Relaxed structures from a DFT study of an extra S atom in amorphous Ta2N

They can include metastable forms, forms that only their symmetry keeps from distorting, and reference structures, such as a clean host or a free molecule. Many lattices were held, and may come from another functional. Learned potentials proposed many of the starting structures, and made any amorphous part.

A cell of the glass after its guest was taken out (36 N and 72 Ta atoms), relaxed in r2SCAN:
108
Lattice="11.5952 0.0112 0.1437 0.0127 11.5735 0.2392 0.1393 0.2396 11.2834" pbc="T T T"
Ta 4.679 2.855 0.249
N 1.528 6.372 0.344
Ta 6.452 5.442 0.457
Ta 11.174 7.304 0.513
Ta 3.623 10.328 0.482
Ta 0.773 10.282 0.59
Ta 3.516 5.67 0.842
Ta 6.374 9.962 0.803
N 6.485 1.771 0.898
Ta 9.441 9.824 0.938
N 9.304 7.641 1.238
Ta 2.339 1.279 1.405
Ta 1.082 4.152 1.387
N 10.758 5.125 1.526
N 5.065 4.428 1.659
Ta 8.001 0.576 1.929
Ta 8.641 5.386 2.01
Ta 1.864 7.678 1.958
Ta 7.421 7.848 1.99
Ta 4.95 0.722 2.18
Ta 10 3.003 2.244
Ta 4.516 8.084 2.357
N 7.955 9.97 2.478
Ta 6.727 3.138 2.553
Ta 11.392 0.472 2.782
Ta 3.691 3.369 2.938
Ta 11.545 9.12 3.145
Ta 2.748 10.358 3.164
Ta 5.736 5.678 3.299
N 8.293 2.128 3.438
Ta 11.012 5.939 3.494
N 6.442 7.673 3.744
Ta 6.205 10.145 3.723
Ta 2.127 5.499 3.888
N 0.904 7.366 3.937
N 9.911 7.891 3.856
N 5.384 3.835 4.229
N 4.297 9.164 4.206
Ta 9.174 9.962 4.185
Ta 2.486 1.192 4.381
Ta 0.358 3.113 4.36
N 2.498 3.39 4.612
Ta 8.696 3.961 4.567
Ta 8.297 6.806 4.643
Ta 9.478 1.077 4.671
Ta 2.368 8.302 5.049
N 0.393 5.105 5.062
N 2.449 10.577 5.332
Ta 0.411 10.81 5.275
Ta 5.506 2.334 5.548
Ta 5.386 7.765 5.475
N 10.27 2.74 5.732
Ta 4.243 5.129 5.697
Ta 10.936 8.051 5.671
Ta 4.469 10.878 5.83
N 3.803 1.294 5.988
N 9.029 9.045 6.051
N 7.315 2.893 6.438
Ta 7.109 9.839 6.419
Ta 10.317 5.346 6.485
Ta 6.948 5.167 6.644
Ta 2.621 3.07 6.666
Ta 1.536 5.819 6.777
Ta 11.559 1.453 7.006
N 5.094 9.169 7.074
N 5.225 6.371 7.175
Ta 9.816 10.642 7.265
Ta 7.287 0.677 7.404
Ta 1.027 8.963 7.516
N 9.439 1.011 7.627
Ta 9.144 3.064 7.616
Ta 8.92 7.8 7.681
Ta 3.581 7.659 7.827
N 0.283 10.954 7.768
Ta 4.151 1.127 8.03
N 1.854 1.739 8.109
Ta 6.439 7.772 8.299
Ta 6.274 3.012 8.439
Ta 0.385 3.636 8.463
N 1.563 7.141 8.476
N 2.749 9.529 8.534
N 10.144 4.694 8.619
Ta 11.099 6.7 8.853
Ta 4.789 10.196 8.914
Ta 8.155 5.29 9.065
Ta 5.013 5.441 9.18
Ta 1.876 11.326 9.161
Ta 7.793 10.016 9.448
Ta 9.292 0.809 9.749
N 4.692 2.117 9.711
Ta 10.774 9.572 9.676
Ta 1.957 5.555 9.83
Ta 2.579 2.618 9.97
N 3.683 6.951 9.968
N 6.446 4.25 10.188
Ta 6.254 0.807 10.289
Ta 2.3 8.481 10.35
N 3.588 4.448 10.451
N 0.812 3.7 10.605
Ta 8.67 7.604 10.572
N 1.89 0.757 10.786
Ta 10.534 4.755 10.826
Ta 5.391 7.979 10.769
N 10.848 11.347 10.938
Ta 8.101 3.145 11.117
N 8.571 5.386 11.138
N 8.076 11.344 11.295
Ta 11.439 1.772 11.382
